Simulation summary

r2SCAN ΔSCF on r2SCAN+rVV10 geometries gives a surface O atom (bonded to 5 Al; 2.1 Å below the adsorbate-free surface's top heavy atom) beside the adsorbed product of the step Hf(NEtMe)4 → Hf(NEtMe)3* + NEtMe* on clean α-Al₂O₃(0001) surface (coverage 0.73 per nm²) (remark: its lab check passed, but had no case like this; the product may have lower forms) an O 1s BE (vs. E_vac of the adsorbate-free surface, one-point calibration to experiment) of 535.82 eV, an O 1s core-level shift with respect to the substrate line of 0.49 eV, an O 1s BE shift from the substrate line (initial-state part only) of 0.61 eV and a core-hole screening contribution to the O 1s BE shift relative to the substrate signal of -0.12 eV. harmonic transition-state theory on r2SCAN+rVV10//rev-vdW-DF2 predicts that N₂H₄* dissociation to NH₂NH* + H* on NH/Ir(111) with 7.8 NH species/nm² (1.03 nm² cell) (remark: the same calculation in rev-vdW-DF2 missed its lab check on clean surfaces' barriers; any barrier to entering the layer is left out) has a log10(reaction probability per collision from the gas) at 300 °C, site blocking by the layer ignored of -2.1. HSE06 on r2SCAN+rVV10 geometries gives an anatase TiO₂ supercell of 8 formula units with 1 La substituting for Ti and 1 Cl for O (lowest arrangement found, stress-free) (remark: the same calculation in r2SCAN+rVV10 missed its lab check; the anatase cell is partly reconstructed; these methods wrongly put other TiO2 phases below rutile) an E − E_rutile of 41.4 meV per formula unit. r2SCAN on r2SCAN+rVV10 geometries predicts that the reaction Si-CH3 + HF → Si-F + CH4 of one molecule with one Si-CH3 bond in a-SiC:H with 42 at.% H (modeled as Si₄₀C₄₄H₆₀) (at the bond with the lowest transition state found) (remark: barely checked against measurements; the glass is a bond-switching model; probably about 0.2 eV too low, to judge by coupled cluster on molecules) has a barrier to reaction from the molecule's energetically most favourable state beside the bond of 1.59 eV. B2GP-PLYP-D3(BJ)//ωB97X-D3(BJ) predicts that the gas-phase dissociative electron attachment e⁻ + GeCl(OH)3 → GeCl(OH)2⁻ + OH (remark: not checked against measurements) has a thermochemical onset at 0 K of 1.31 eV. r2SCAN-D4//ωB97X-D3(BJ) predicts that the removal of one iodine atom from an isolated GeH₃I molecule to leave GeH₃ (remark: not checked against measurements) has a bond dissociation energy at 0 K of 2.79 eV. RPBE//rev-vdW-DF2 predicts that SiFI adsorbed on Si-terminated tetragonal WSi2(112) (remark: the same calculation in rev-vdW-DF2 missed its lab check) has a formation energy referenced to gas-phase HF, SiH₄, HI and H₂ of -1.90 eV. r2SCAN+rVV10 gives the reaction aniline → NHPh* + H* (by N-H scission, opening one of the surface's Si-Si bonds) on Si(100) (2×1) reconstructed surface with every dimer atom capped by one H (1.18 nm² cell) (remark: the saddle covers only part of the step) a H–Si separation at the saddle point for the bond that forms of 2.55 angstrom, a N–Si separation at the saddle point for the bond that forms of 1.96 angstrom, a N–H separation at the saddle point for the bond that breaks of 1.03 angstrom, a Si-Si separation in the transition state, bond broken in the reaction of 3.17 angstrom, a lower limit of the transition-state imaginary frequency of 126 cm^-1 and a zero-point correction to the TS energy referenced to the separated reactants of 0.05 eV. LDA gives polar Pca2₁ ZrO₂ containing Zn on 3.12% of cation sites together with compensating O-site vacancies on 1.56% of O sites ((111) film at 0% biaxial strain, one quasi-random Zr31ZnO63 cell) (remark: not checked against measurements) a unit-cell parameter a of 5.212 angstrom, a cell parameter b of 5.017 angstrom and a c lattice parameter of 5.040 angstrom. HSE06 on r2SCAN+rVV10 geometries gives zb-GaN:Li,Zr with Li on 2.08% and Zr on 4.17% of cation sites (stress-free, one quasi-random Ga45Zr2LiN48 cell) (remark: not checked against measurements) a VBM relative to wurtzite, aligned at the anions of -0.04 eV and a CBO with respect to the wurtzite phase (anion-aligned, positive if higher than in wurtzite) of -0.21 eV. r2SCAN with HSE06 band edges predicts that an interstitial Cr atom (Crᵢ) in cubic SrTiO₃ (Pm-3m, No. 221) (remark: a lower state may be missing; a charge may not be stable) has a zero-phonon energy for hole capture at a centre of charge +3 of 1.74 eV, a Franck-Condon shift d_FC for capture of a hole by a center of charge +3 of 0.64 eV, a mean phonon energy of the q → q + 1 hole-capture transition with q = +3 of 58 meV, a classical activation barrier to radiationless hole capture at a centre of charge +3 of 0.48 eV and a PL FWHM (300 K, hole capture, initial charge +3) of 0.50 eV. ωB97X-D3(BJ) predicts that gaseous In(OMe)⁺ (doublet, cation of: methoxoindium) has an In–O distance of 2.506 angstrom. a collision-limit estimate on r2SCAN-D4//PBE0-D3(BJ) gives the gas-phase reaction Pb(NEtMe)4 → Pb(NEtMe)3 + NEtMe (remark: not checked against measurements; at the collision or kT/h limit) an upper-bound log10 k(p→∞) at 200 °C, with k in s⁻¹ of 13.0, an upper-bound log10 k(p→∞) at 300 °C, with k in s⁻¹ of 13.1 and an upper-bound log10 k(p→∞) at 400 °C, with k in s⁻¹ of 13.1. PBEsol on r2SCAN+rVV10 geometries gives a superlattice of alternating (110) layers of perovskite SrTiO₃ and BaZrO₃ (3 and 1 cation planes in turn, stress-free, space group Pmc21, pseudocubic axes a ≤ b) (remark: not checked against measurements) a mean Z*_aa(Ti) of 6.72 e, a ⟨Z*_bb⟩ of Ti of 6.72 e, a mean cc component of the Born effective charge tensor of Ti of 5.57 e, a mean Z*_aa(Zr) of 6.73 e, a ⟨Z*_bb⟩ of Zr of 6.73 e and a mean cc component of the Born effective charge tensor of Zr of 6.14 e. PBEsol predicts that a vacant Al site (Va(Al)) in Ru₂Al₃ (I4/mmm, No. 139) (remark: the same calculation in r2SCAN missed its lab check on diffusion in compounds; uses lower magnetic states in which it wasn't relaxed) has an effective defect formation energy in the stoichiometric compound at 300 °C of 2.23 eV. r2SCAN on HSE06 geometries gives a complex of a F-on-O substitution and a Li-on-Zn substitution (F(O)–Li(Zn)) in InGaZnO₄ (P2/m, No. 10) (Ga and Zn ordered in rows, charge +1, spin 1/2, on the O site with 3 In and 1 Zn at a mean 2.12 Å, about Cs symmetry, nucleus: Ga with 5 O at 1.85 to 2.09 Å, 1.97 Å from the atom with the most spin, mean of 2 alike) (remark: the isotropic part lacks core polarization; in a test radical the isotropic part was over 25% off the all-electron value) a Fermi contact term for ⁶⁹Ga of -61.5 MHz and a ⁶⁹Ga anisotropic hyperfine parameter b (A∥ = a + 2b) of -1.18 MHz. scalar-relativistic r2SCAN gives the Rb–Au pair (neutral atoms, isolated) (lowest electronic state found, positive if the Au end is positive) a dipole moment at R = 0.8 Å of -4.35 D, a dipole moment at R = 0.9 Å of -3.61 D, a dipole moment at R = 1 Å of -3.79 D, a dipole moment at R = 1.1 Å of -4.17 D, a dipole moment at R = 1.2 Å of -4.60 D and a dipole moment at R = 1.3 Å of -5.01 D. PBEsol on r2SCAN geometries gives an extra Rh atom in amorphous Ru50Zr50 (relaxed from the largest voids, mean over sites) (remark: the same calculation in r2SCAN missed its lab check; a learned potential made the glass; single hops understate the barrier to diffusion) a lowest barrier for a single hop of 1.07 eV. RPBE//rev-vdW-DF2 predicts that the reaction BC* → B* + C* on Al/Rh-terminated RhAl(110) (remark: not checked against measurements) has a ΔE_rxn (species adsorbed separately) of 0.87 eV. r²SCAN predicts that an O atom (neighbours Ga at 1.90 Å (which has 4 O), Ga at 1.99 Å (4 O), Ga at 2.08 Å (6 O), Ga at 2.09 Å (5 O); 2.26 Å from the defect) at an O vacancy (charge +1; the missing O was bonded to 3 Ga; nearest metals Ga at 1.7 Å, Ga at 1.9 Å, Ga at 2.0 Å, Ga at 3.1 Å and Ga at 3.4 Å) in amorphous Ga₂O₃ (remark: a learned potential made the glass; this form is never the stable one in HSE06) has a s-projected atomic spin population (PAW sphere) of 0.016 electrons and a p-projected spin density integrated over the atomic PAW sphere of 0.091 electrons. RPBE on r2SCAN geometries gives an extra Au atom in amorphous TiSi (relaxed from the largest voids, mean over sites) (remark: the same calculation in r2SCAN missed its lab check; a learned potential made the glass; single hops understate the barrier to diffusion) a lowest barrier for a single hop of 0.88 eV and a formation energy of the saddle-point configuration of the lowest-barrier hop, with μ_Au = E(bulk Au) of 1.37 eV. TASK gives B2 ScRu (Pm-3m) (remark: not checked against measurements) a ballistic conductance per unit area across the (001) plane of 1.02 ×10¹⁵ S/m², a ballistic conductance per unit area across the (110) plane of 1.16 ×10¹⁵ S/m², a ballistic conductance per unit area across the (111) plane of 1.22 ×10¹⁵ S/m² and an average Sharvin conductance per unit area over all plane orientations of 1.14 ×10¹⁵ S/m². ωB97M-V//r2SCAN+rVV10 gives the reaction Y* + TMEDA(g) → Y(TMEDA)* (TMEDA = tetramethylethylenediamine) at a top Y atom (originally bonded to 8 F) on YF3(010) (1.66 nm² cell) (remark: not checked against measurements) a reaction energy of ligand uptake of -1.42 eV. r²SCAN predicts that interstitial oxygen near the interface between amorphous HfO₂ and the underlying amorphous InGaZn₄O₇ (1.2 Å into the amorphous HfO2 from interface 1, bonded to 2 O at charge +2, bonded to 2 Hf + 1 Zn at charge -2) (remark: one site in one model; a metastable level in HSE06; the glass itself may hold the carrier; the defect moves or rebonds away from this site; the same calculation in HSE06 missed its lab check) has a 0/-1 CTL referenced to the VBM of amorphous InGaZn₄O₇ of 0.99 eV. B3LYP-D4/C-PCM predicts that the first saddle point along the Si–Ge bond-breaking path for Si(GeH₃)(OH)₂-GeH₃ (SiGe cluster model) + F⁻ in water (3 further explicit waters, etchant at 1 mol/L, associative path; at this point: Si-F forms) has a length of the Si–Ge bond to the leaving group of 2.382 angstrom, a magnitude of the imaginary frequency ν‡ of 104 cm^-1, a r(Si–F, forming) of 2.279 angstrom and a forming bond–leaving group bond angle of 78 °. transition-state theory on rev-vdW-DF2 with r2SCAN+rVV10's prefactor gives one adsorbed Ir atom on the bare (100) surface of TiN (remark: the same calculation in r2SCAN+rVV10 missed its lab check on barriers) a k_hop per path along the easiest direction (T = 25 °C) of 150 s⁻¹, a k_hop per path along the easiest direction (T = 100 °C) of 14000 s⁻¹, a k_hop per path along the easiest direction (T = 250 °C) of 2.5e+06 s⁻¹ and a k_hop per path along the easiest direction (T = 400 °C) of 4.4e+07 s⁻¹. ωB97M-V//ωB97X-D3(BJ) predicts that gas-phase dissociative attachment (e + BCl₂(NH₂) → NH₂⁻ + BCl₂) (remark: not checked against measurements) has a thermochemical onset at 0 K of 5.20 eV. rev-vdW-DF2 predicts that NH adsorbed on Cu(111) (0.9 nm² cell) (remark: the surface itself rearranges) has an electron work function at a surface coverage of 6.7 nm⁻² of 4.12 eV, a Bader net charge per adsorbed species (mean) at 6.7/nm² of -0.78 e, an electron work function at a surface coverage of 8.9 nm⁻² of 3.92 eV and a Bader net charge per adsorbed species (mean) at 8.9/nm² of -0.79 e. harmonic transition-state theory on RPBE//rev-vdW-DF2 gives the elementary step O₂* → 2O* on Rh(111) with a Cl precoverage of 4.0 × 10¹⁴ atoms/cm² (1.01 nm² cell) (remark: any barrier to entering the layer is left out) a log10(reaction probability per collision from the gas) at 300 °C, site blocking by the layer ignored of -0.2. optB88-vdW//rev-vdW-DF2 predicts that the reaction Ru(Cp)* + H* → Ru* + CpH* on Ru/Si-terminated CsCl-type RuSi(110) (remark: this method puts whole depositions too far uphill) has a ΔE_rxn (species adsorbed separately) of 1.34 eV. r2SCAN+rVV10 predicts that polar orthorhombic (Pca21) Hf0.5Zr0.5O2 with Mg on 3.12% of the cation sites and compensating vacancies on 1.56% of the O sites ((001) film at -1% biaxial strain, one quasi-random Zr16Hf15MgO63 cell) has a volume per cation of 33.05 Å³, a mean anion polar displacement (fluorite reference) of 0.281 angstrom and a mean biaxial stress (tension positive) of -4.7 GPa. HSE06 on r2SCAN geometries gives an O atom (bonded to 2 In and 1 Ga at 1.81 to 2.10 Å) in amorphous In-Ga oxide (In:Ga = 1:2) (defect-free, quenched sample 1) (remark: such values missed their lab check; a learned potential made the glass) a ¹⁷O quadrupole coupling constant (C_Q) of 5.28 MHz.